DFT results

Compound, Space group, Case, Functional, Remark, Result
CaY3, P-6m2, "(11-20) surface, 7.2 Å film", DFT-LDA, doubtful: it includes the strain energy of another functional's geometry, surface energy 1.14 J m-2
Ba4Pd2TeS, Imma, -, r2SCAN meta-GGA, -, mean atomic volume 37.1 Å³/atom
SrFe2O6, P-31m, -, GGA-PBEsol, -, elastic tensor component C44 43.52 GPa; largest local spin magnetic moment μ_spin 2.237 μB; isotropic Poisson ratio (VRH) 0.319; longitudinal wave speed c_L in a polycrystal 6.280 km s⁻¹; aggregate shear-wave velocity V_S 3.235 km s⁻¹; Debye temperature from elastic wave velocities 467.5 K
CoTi2, -, "(001)-oriented film, around 10 Å thick, {100} surface in the parent cubic setting, substitutional Zr on the outermost Ti sites", HSE06 hybrid DFT, -, electronic DOS in a window of about ±0.2 eV centered on the Fermi energy 0.517 states/eV per atom; spin polarization near the Fermi level 14.49 %; largest local spin magnetic moment μ_spin 1.639 μB
NiCs2Br5 (100), I4mm, film 15.0 angstroms in thickness, HISS, -, ionization potential (IP) 7.23 eV
Pt3In2Sb, Cmcm, "(010) surface, 7.1 Å film", r2SCAN meta-GGA, -, theoretical bandgap energy 0.00 eV
Zr4Hf3N7, R3, "neutral point defect Vac_Zr (site 1 of 2), 28-atom supercell", mBEEF, -, electronic DOS in a window of about ±0.4 eV centered on the Fermi energy 0.237 states/eV per atom
IrMn5 (10-10), P-62m, film 11.3 angstroms in thickness, GGA-PBEsol, -, mean nearest-neighbour (NN) spacing 2.371 angstrom; film thickness measured between the outermost atomic centers 9.816 angstrom; shortest interatomic distance 2.216 angstrom
Ta3Si2, P4/mbm, -, HSE06 hybrid DFT, -, theoretical bandgap energy 0.00 eV
SnGe3S2TeSe, Cm, -, PET-OMat-S (machine-learned potential), -, aggregate shear-wave velocity V_S 1.857 km s⁻¹; Debye temperature from elastic wave velocities 210.7 K
Cu13Pd3, Amm2, "neutral point defect Vac_Pd (next to 11 Cu and 1 Pd), 32-atom supercell", GGA-PBEsol, -, electronic DOS in a window of about ±0.4 eV centered on the Fermi energy 0.323 states/eV per atom
HgZn3O4, Pmn21, "Au substituting for Hg, 1 in 4", GGA-PBEsol, -, total spin magnetic moment of the cell 0.926 μB; largest local spin magnetic moment μ_spin 0.227 μB